At the PBEsol (partly with r2SCAN force constants) + T-matrix and Boltzmann transport level, Pb on C's site in 4H-SiC [P63mc] (4H polytype, hexagonal (h) C site, neutral, 1e20 defects/cm³, averaged over directions) (remark: the same calculation in r2SCAN missed its lab check; from a small supercell, whose images affect the defect strongly) shows a reduction of the lattice thermal conductivity at 300 K of 73 % and an added thermal resistivity at 300 K of 6.2 m K/kW.
At the PBEsol (partly with r2SCAN force constants) + T-matrix and Boltzmann transport level, vanadium on the Al site in aluminum nitride (AlN) (defect charge +2, conc. 1E20 cm-3, w/o free-carrier scattering, directional avg.) (remark: the same calculation in r2SCAN missed its lab check on dopants that give free carriers; the defect's scattering is probably a little low) shows a reduction of the lattice thermal conductivity at 300 K of 38 % and an added thermal resistivity at 300 K of 2.0 m K/kW.
According to PBEsol (partly with r2SCAN force constants) + T-matrix and Boltzmann transport, the Ce_C defect in diamond (carbon) (defects of charge +2 at 1 × 10²⁰ cm⁻³, no scattering by free electrons or holes) (remark: the same calculation in r2SCAN missed its lab check on dopants that give free carriers; from a small supercell, whose images affect the defect strongly) has a reduction of the lattice thermal conductivity at 300 K of 84 % and an added thermal resistivity at 300 K of 2.3 m K/kW.